Relaxed structures from a DFT study of the aqueous cleavage of the Ge-H bond of GeF3-H by HF2⁻; 3 further explicit waters

They can include metastable forms and fragments. Learned potentials proposed many of the starting structures.

An intermediate (5 F, 1 Ge, 8 H and 3 O atoms, charge -1, singlet), relaxed in B3LYP-D4 in a continuum of water:
17
pbc="F F F"
F -2.225 0.253 -2.354
Ge -1.775 0.078 -0.569
F -0.213 0.956 -0.971
F -2.577 1.659 -0.118
H -2.92 -0.893 -0.257
F -1.073 -0.108 1.184
F 1.861 -1.792 -0.206
O -0.602 -1.611 -1.141
O 1.507 -0.311 1.598
O 1.901 2.036 0.351
H 1.747 -1.115 0.643
H 0.334 -1.675 -0.81
H -1.034 -2.443 -0.886
H 1.795 0.585 1.269
H 0.516 -0.248 1.572
H 1.097 1.801 -0.161
H 1.661 2.828 0.855
